First-principles data

Calculations on Pb₂SnSiP₄ (I4̄) with SCAN0 yield a calculated band gap of 1.1 eV.

Calculations on InGa3P2As2 (R3m) (at 8 GPa) with HSE06 (remark: doubtful: the cell isn't fully relaxed) yield a calculated band gap of 1.4 eV.

With r2SCAN, we obtain for ZnMn₄Se₂Te₃ (I4̄m2) a calculated band gap of 0.7 eV.

Calculations on In₂Ga₂PSb₃ (P3m1) ((0001) plane strained biaxially by -2.4%) with HSE06 yield a calculated band gap of 0.0 eV.